First-principles data

Crystal	Symmetry	Functional	Remark	Result
orthorhombic HfMoCo2Si2	No. 36	r2SCAN+rVV10	the magnetic order is undecided	max. atomic moment 0.27 μB; μ_0M_s 0.00 T; absolute spin polarisation at the Fermi level 0.00 %; ferromagnetic stabilization energy relative to the lowest competing magnetic order 0.0 meV per magnetic atom
monoclinic TiFe24Zn7	No. 8	DFT (r2SCAN)	the magnetic order is undecided	max. atomic moment 2.88 μB; μ_0M_s 1.84 T; absolute spin polarisation at the Fermi level 46 %; ferromagnetic stabilization energy relative to the lowest competing magnetic order 3 meV per magnetic atom
rhombohedral La7Cu6RhO21	No. 148	DFT (r2SCAN)	-	max. atomic moment 0.82 μB; μ_0M_s 0.06 T; absolute spin polarisation at the Fermi level 49 %
monoclinic Sc4Ti9C11	No. 12	DFT (r2SCAN)	the magnetic order is undecided	max. atomic moment 0.06 μB; μ_0M_s 0.07 T; absolute spin polarisation at the Fermi level 41 %